DFT results

Compound, Symmetry, Case, Theory, Remark, Result, measured
CoNi2Al2, I4/mmm, -, revPBE, -, density of states within about 0.2 eV of the Fermi level 0.530 states/eV per atom, -
MoWO5, I4mm, 10 GPa, DFT (r2SCAN), -, density of states within about 0.2 eV of the Fermi level 0.379 states/eV per atom, -
osbornite (titanium nitride), -, "uniaxial [001] strain of +3%, laterally clamped", DFT (PBEsol), -, "density of states within about 0.2 eV of the Fermi level 0.418 states/eV per atom; mean Fermi velocity 7.089 10⁵ m/s; energy relative to the unstrained cell 15.53 meV/atom; uniaxial stress, positive in tension 16.51 GPa", -
Ni3AgIn6, P3m1, -, LAK, -, density of states within about 0.2 eV of the Fermi level 0.229 states/eV per atom, -
Eu2STe, P4/mmm, -, PW91, doubtful, density of states within about 0.2 eV of the Fermi level 0.594 states/eV per atom; spin polarisation near the Fermi level 84.61 %, -
Ti2TaNbN4, R3m, -, DFT-LDA, -, density of states within about 0.2 eV of the Fermi level 0.429 states/eV per atom, -
NbSnS4, -, sheet, WC, -, density of states within about 0.2 eV of the Fermi level 0.470 states/eV per atom, -
Ta2VSi6, C222, -, r2SCAN+rVV10, -, density of states within about 0.2 eV of the Fermi level 0.364 states/eV per atom, -
ReSeTe, P63mc, in the WSeTe lattice, DFT (r2SCAN), -, density of states within about 0.2 eV of the Fermi level 0.916 states/eV per atom, -
WSiC2, Pmn21, -, DFT (PBEsol), -, density of states within about 0.2 eV of the Fermi level 0.468 states/eV per atom, -
Mn2Fe5, R-3m, uniaxial strain ∥ [0001]: +4.5%, DFT (PBE), doubtful, "density of states within about 0.2 eV of the Fermi level 1.840 states/eV per atom; energy relative to the unstrained cell 31.53 meV/atom; uniaxial stress, positive in tension 20.63 GPa", -
RbGaCuAs2, P-4m2, -, MS2, doubtful, density of states within about 0.2 eV of the Fermi level 0.190 states/eV per atom, -
Sn2Si3, Imm2, applied [100]–[001] shear of +1.5%, PBE+D3(BJ), -, density of states within about 0.2 eV of the Fermi level 0.063 states/eV per atom, -
zirconium trichloride, P63/mcm, -2.4% equibiaxial strain in (10-10), rev-vdW-DF2, "doubtful: the average over energy may be far from the value at the Fermi level itself, and can even change the other way", density of states within about 0.2 eV of the Fermi level 0.366 states/eV per atom, -
body-centered cubic nickel, -, -, RPBE, -, density of states within about 0.2 eV of the Fermi level 1.717 states/eV per atom; mean Fermi velocity 2.579 10⁵ m/s; spin polarisation near the Fermi level -72.41 %; largest spin moment on one atom 0.624 μB, "Ni (fcc, Fm-3m): ordered moment = 0.6 μB (for Ni, 0 K, neutron diffraction)"
Ta2Nb3N5, Cm, -, DFT (PBE), -, density of states within about 0.2 eV of the Fermi level 0.075 states/eV per atom, -
TiVO4, Cmmm, uniaxial strain ∥ [001]: -2%, DFT (PBEsol), -, density of states within about 0.2 eV of the Fermi level 0.444 states/eV per atom; spin polarisation near the Fermi level 95.57 %; largest spin moment on one atom 0.933 μB, -
HfTi2, C2/m, uniaxial strain ∥ [001]: +2.4%, DFT (PBE), -, "density of states within about 0.2 eV of the Fermi level 1.110 states/eV per atom; energy relative to the unstrained cell 3.830 meV/atom; uniaxial stress, positive in tension 2.694 GPa", -
Si2GeSn, P3m1, -, DFT (r2SCAN), -, density of states within about 0.2 eV of the Fermi level 0.172 states/eV per atom, -
VSnS4, C2/m, -, LDA (VWN), -, density of states within about 0.2 eV of the Fermi level 0.511 states/eV per atom; spin polarisation near the Fermi level 33.07 %; largest spin moment on one atom 0.531 μB, -
WMoRu6, P-6m2, +2% equibiaxial strain in (0001), r2SCAN+rVV10, -, density of states within about 0.2 eV of the Fermi level 1.012 states/eV per atom, -
InGaSb2, P63mc, 2 GPa, DFT (PBEsol), -, density of states within about 0.2 eV of the Fermi level 0.485 states/eV per atom, -
Pt2GeSi, Pmc21, +2.25% shear strain between [001] and [100], RPBE, -, density of states within about 0.2 eV of the Fermi level 0.232 states/eV per atom, -
SnPb3C2Ge2, P3m1, -, DFT (PBE), -, density of states within about 0.2 eV of the Fermi level 0.353 states/eV per atom, -